Computed values

Task: estimate the WC result for Zr3NbC4 (R-3m) (+1% biaxial strain in the (0001) plane).
Answer: near-Fermi-level density of states (DOS, window half-width ≈ 0.2 eV) 0.278 states/eV per atom

Q: What does PET-OMAD-S (machine-learned potential) give for BaTe2 (I4/mcm) (+1% biaxial strain in the (001) plane)?
A: The strain energy is 1.317 meV/atom and the avg. in-plane stress (+ = tension) is 0.565 GPa.

Task: estimate the LDA result for Be5CoO6 (Cm) (remark: not the ground state).
Answer: E_f -2.60 eV/atom

Task: estimate the MACE-MPA-0 (machine-learned potential) result for BaCaZr2O6 (I-42m).
Answer: V/N 14.5 Å^3/atom

Task: estimate the PBE result for Cs2RbF3 (I4/mmm).
Answer: bulk modulus K 21 GPa

Q: What does LDA give for WTiV₂O₈ (Cmmm)?
A: The V/N is 10.0 Å^3/atom.

Q: What does PBEsol give for InGaN2 (P3m1)?
A: The V/N is 13.4 Å^3/atom.

Task: estimate the PBE result for a nanosheet of MoSSe.
Answer: mean in-plane stiffness (2D Young's modulus) 113.4 N/m

Task: estimate the PBE+U result for EuRe2BSi (Cmcm).
Answer: V/N 16.8 Å^3/atom

Task: estimate the PBE result for MnCu₂ (Pnma) (uniaxially strained by +4.5% along [100]).
Answer: total magnetic moment per atom 0.00 μB per atom

Task: estimate the PBEsol result for MgCdC12 (P6/mmm) (remark: doubtful).
Answer: near-Fermi-level density of states (DOS, window half-width ≈ 0.4 eV) 0.142 states/eV per atom

Q: What does PBE+U give for Cs₂Fe₃TiF₁₂ (C2/m)?
A: The lattice parameter a is 12.99 Å, the cell length b is 7.523 Å, the c-axis lattice parameter is 7.732 Å and the lattice angle β of the conventional cell is 124.0 °.